{"formula": "Sc₄SnSbN₂", "sg": "P6̄m2, No. 187", "xc": "r²SCAN", "T_vis of a 10 nm film [%]": 32}
{"formula": "BeGeN₂", "sg": "I4̄2d, No. 122", "xc": "r²SCAN", "remark": "signs depend on the cell's orientation", "Pockels tensor component r63 [pm/V]": -0.13, "Pockels tensor component r41 [pm/V]": -0.04}
{"formula": "Li2CrO2", "sg": "Immm", "xc": "r2SCAN + SOC", "Cr orbital moment for magnetization along the c axis [Bohr magnetons]": -0.012}
{"formula": "Cr₂Ni₅Ir₂", "sg": "P1̄, No. 2", "xc": "r²SCAN", "iridium electric field gradient (Vzz) [×10²¹ V/m²]": 7.07, "Ir quadrupolar asymmetry parameter ηQ": 0.56}
{"formula": "YFeBN", "sg": "P4/nmm, No. 129", "xc": "r2SCAN + SOC", "anisotropy constant K [MJ/m³]": -0.084, "magneto-crystalline anisotropy energy E_MCA [meV per magnetic atom]": -0.024}
{"formula": "CoRh2Zn", "sg": "P4/mmm", "xc": "r2SCAN + SOC", "Co orbital moment for magnetization along the c axis [Bohr magnetons]": 0.069, "Rh orbital moment for magnetization along the c axis [Bohr magnetons]": 0.070, "Rh orbital moment for magnetization along the a axis [Bohr magnetons]": 0.062}
{"formula": "AgAlP₂Se₆", "sg": "C2, No. 5", "xc": "r2SCAN+rVV10", "rms displacement of P along the a axis at 298 K [Å]": 0.088, "rms displacement of P along the b axis at 298 K [Å]": 0.088, "rms displacement of P along c at 298 K [Å]": 0.113, "rms displacement of Se along the a axis at 298 K [Å]": 0.104, "rms displacement of Se along the b axis at 298 K [Å]": 0.104, "rms displacement of Se along c at 298 K [Å]": 0.121}
{"formula": "Sc₈IrCu₂", "sg": "C2/m, No. 12", "xc": "r²SCAN", "iridium electric field gradient (Vzz) [×10²¹ V/m²]": -11.7, "Ir quadrupolar asymmetry parameter ηQ": 0.90, "Ir quadrupolar coupling magnitude [MHz]": 230, "highest zero-field quadrupole resonance frequency of the Ir nuclei [MHz]": 130}